DFT results

Task: estimate the r2SCAN result for a Hf atom occupying a Sc lattice site in monoclinic wolframite scandium orthoniobate (on 1 of 4 sublattice sites) (remark: doubtful).
Answer: substitution energy 1.2 eV

Q: What does WC give for the (11-20) surface of La3P2S (space group P-3m1) (8.4 Å film) (remark: doubtful: it includes the strain energy of another functional's geometry)?
A: The surface energy is 1.3 J/m².

Task: estimate the WC result for monoclinic Co3Ag2Al(1 0 0) (space group C2/m, No. 12) (16.2 Å thick film) (remark: doubtful: the cells may differ in a second way, such as a distortion that only some of them made, so their differences needn't come from the stated change).
Answer: work function 4.0 eV

Q: What does SevenNet-l3i5 (machine-learned potential) give for hexagonal AgAuAl2O4 (space group P-6m2, No. 187)?
A: The elastic constant C44 is 21.95 GPa and the Poisson's ratio (Hill average) is 0.343.

Task: estimate the HSE06 result for a neutral N interstitial in cubic Sr2Ca6IrPd (space group Fm-3m, No. 225) (40-site supercell).
Answer: density of states within about 0.4 eV of the Fermi level 0.576 states/eV per atom

Task: estimate the SOGGA result for a neutral Pd-site vacancy (site 5 of 5) in tetragonal ZrPd14Bi (space group P4/mmm, No. 123) (32-site supercell).
Answer: density of states within about 0.4 eV of the Fermi level 1.030 states/eV per atom

Task: estimate the PBEsol result for a Zn atom occupying a Cd lattice site in rhombohedral CdSnAsSb (space group R3m, No. 160) (on 1 of 7 sublattice sites).
Answer: substitution energy -0.1 eV

Task: estimate the LDA result for the (11-20) surface of LaPt2Ga (space group P63/mmc) (10.9 Å film).
Answer: density of states within about 0.2 eV of the Fermi level 0.483 states/eV per atom

Q: What does LDA give for Mg substituting for Zn in ZnGa2O4 (space group Imma) (1 in 4) (remark: doubtful: it includes the strain energy of another functional's geometry)?
A: The substitution energy is -2.9 eV.

Task: estimate the HSE06 result for tetragonal Sc3AuAl2(1 1 0) (space group P4/mmm, No. 123) (4.8 Å thick film).
Answer: density of states within about 0.2 eV of the Fermi level 0.792 states/eV per atom

Task: estimate the r2SCAN result for the (11-20) surface of Ge3Si2C (space group P3m1) (3.7 Å film).
Answer: surface energy 0.5 J/m²

Task: estimate the LDA result for a Si atom occupying a C lattice site in trigonal ZnC (space group P-3m1, No. 164) (on 1 of 18 sublattice sites) (remark: doubtful: it includes the strain energy of another functional's geometry).
Answer: substitution energy 2.6 eV

Task: estimate the HSE06 result for the (101) surface of K2OsO2Cl4 (space group I4/mmm) (21.7 Å film).
Answer: electron affinity 3.8 eV

Task: estimate the HSE06 result for hexagonal CaCu2Ge(10-10) (space group P6_3/mmc, No. 194) (7.1 Å thick film) (remark: doubtful).
Answer: density of states within about 0.2 eV of the Fermi level 0.161 states/eV per atom

Q: What does HLE17 give for a sheet of SnP2O6F2 (space group P-3) (1 layer)?
A: The electron affinity is 5.7 eV.

Task: estimate the r2SCAN result for a Mg atom occupying a Sr lattice site in rhombohedral BaSrPtZn (space group R3m, No. 160) (on 1 of 7 sublattice sites).
Answer: density of states within about 0.4 eV of the Fermi level 0.677 states/eV per atom